Computed values

We ran r2SCAN on GeSi13 [Cm] (at 1 GPa) and found that its d_max from Si to its first coordination shell is 2.389 Å and its change in cell volume is -1.016 %. We ran r2SCAN on Ti2V2Si2C [Cm] (at 3 GPa) and found that its d_max from Si to its first coordination shell is 3.092 Å and its change in cell volume is -1.964 %.